Computed values

In5N2P2Sb [No. 160] | SevenNet-0 (machine-learned potential) (remark: without LO-TO splitting) | highest optical phonon frequency at Γ 433 cm⁻¹
CaIn2As [P4/mmm] | DFT (PBEsol) (remark: without LO-TO splitting) | highest optical phonon frequency at Γ 181 cm⁻¹
CoNiMn2 [No. 187] | HSE06 hybrid DFT (remark: doubtful: the run may have ended in a false, metastable or unconverged electronic or spin state; without LO-TO splitting) | highest optical phonon frequency at Γ 307 cm⁻¹
C10H10Cl4N2Pt [C2/m], at 1.5 GPa | rVV10 (remark: without LO-TO splitting) | highest optical phonon frequency at Γ 3164 cm⁻¹